## amorphous InGaZnO4 (cooled at 270 K/ps), In atom (neighbours O at 2.07, 2.10, 2.15 and 2.29 Å; nearest metal Zn at 3.16 Å; 2.15 Å from the defect) with the most spin in its sphere at an O vacancy (charge +1; the missing O was bonded to 2 In and 1 Zn; nearest metals Zn at 1.9 Å, In at 2.2 Å, In at 2.5 Å, Zn at 2.8 Å and Zn at 3.1 Å)
LAK on r2SCAN geometries results
remark: not checked against measurements; a learned potential made the glass; the isotropic part lacks core polarization; this form is never the stable one in HSE06
¹¹⁵In isotropic hyperfine coupling constant: 2949 MHz
principal hyperfine parameter Aii of ¹¹⁵In (smallest in magnitude): 2872 MHz
¹¹⁵In HFCC (intermediate-magnitude principal component): 2876 MHz
principal hyperfine parameter Aii of ¹¹⁵In (largest in magnitude): 3098 MHz